{"formula": "tetragonal Cu4P5U2", "sg": "I4/mmm", "xc": "PET-OMat-S (machine-learned potential)", "atomic volume [Å³/atom]": 16}
{"formula": "tetragonal Ca2Ir4Pb3Zn", "sg": "P-4m2", "xc": "DFT-PBEsol", "atomic volume [Å³/atom]": 21}